aqueous [Ce(C10H12N2O8)(H2O)2], distorted dodecahedral, singlet, ligand bound by 2 amine N and 4 carboxyl O; ligand, in any protonation state: ethylenediaminetetraacetate / ωB97M-V/SMD//B3LYP-D4 with no outer waters / Wiberg bond order between cerium and the coordinated carboxyl oxygen: 0.70 / Ce–N(amine) Wiberg bond index: 0.35 / Wiberg bond index between cerium and the aqua ligand: 0.35